{"formula": "Sr3BiAlO6", "sg": "P21/c", "case": "at 300 K", "xc": "DFT-r2SCAN", "lattice thermal conductivity within one 100 nm grain (a) [W/(m K)]": 3.0, "lattice thermal conductivity within one 100 nm grain (b) [W/(m K)]": 1.4, "lattice thermal conductivity within one 100 nm grain (c) [W/(m K)]": 3.0}
{"formula": "MoWSe4", "sg": "Cmm2, orthorhombic", "case": "negative charge carriers (e⁻)", "xc": "r²SCAN+SOC", "remark": "The undoped crystal's own electrons and holes change the coefficient by 10 μV/K or more up to 10¹⁸ per cm³ at 900 K, and the second set's often at heavier doping and lower temperature too. Those values hang on the gap, and on giving electrons and holes the same relaxation time. r2SCAN usually makes a gap too narrow. HSE06 gives these bands a gap of 1.43 eV", "Seebeck coefficient at 900 K (doping 1e+18 per cm³) [μV/K]": -663, "Seebeck coefficient at 900 K (doping 1e+19 per cm³) [μV/K]": -544, "Seebeck coefficient at 900 K (doping 1e+20 per cm³) [μV/K]": -350, "Seebeck coefficient at 900 K (doping 1e+21 per cm³) [μV/K]": -174}
{"formula": "PrBS3", "sg": "Pna21, orthorhombic", "case": "calculated at 300 K", "xc": "DFT-r2SCAN", "lattice thermal conductivity (a) [W/(m K)]": 1.2, "lattice thermal conductivity (b) [W/(m K)]": 1.3, "lattice thermal conductivity (c) [W/(m K)]": 2.1}
{"formula": "Ta2Te", "sg": "P4/nmm, tetragonal", "xc": "PBEsol+SOC", "plasma energy [eV]": 2.5, "root mean square Fermi speed [×10⁶ m/s]": 0.25, "states of both spins at Fermi level [per eV per atom]": 0.79, "electron phonon coupling lambda": 0.63, "transport electron phonon coupling": 0.64, "phonon energy below which half of the transport coupling lies [meV]": 13}
{"formula": "MgSrBaAsP", "sg": "Cmc21, orthorhombic", "xc": "r²SCAN and r²SCAN+rVV10", "remark": "signs depend on the cell's orientation", "Pockels coefficient (r33) [pm/V]": 4.17, "Pockels coefficient (r13) [pm/V]": -1.51, "Pockels coefficient (r42) [pm/V]": -1.49, "Pockels coefficient (r51) [pm/V]": -0.98, "Pockels coefficient (r23) [pm/V]": -0.97}
{"formula": "1T-TiSe2", "xc": "r²SCAN+rVV10", "remark": "has imaginary modes", "most imaginary phonon frequency [cm-1]": -46}
{"formula": "SrCo3(PO4)3", "sg": "Imma", "xc": "r²SCAN+U", "rms displacement along one axis at 298 K (Sr) [Å]": 0.089, "rms displacement along one axis at 298 K (Co) [Å]": 0.072, "rms displacement along one axis at 298 K (P) [Å]": 0.064, "rms displacement along one axis at 298 K (O) [Å]": 0.083}
{"formula": "VAlGa2O6", "sg": "C2/c, monoclinic", "xc": "r²SCAN+U and HSE06", "strongest infrared line [cm-1]": 631, "strongest infrared line's intensity [km/mol]": 1100, "total infrared intensity [km/mol]": 7350, "highest polar longitudinal frequency [cm-1]": 827}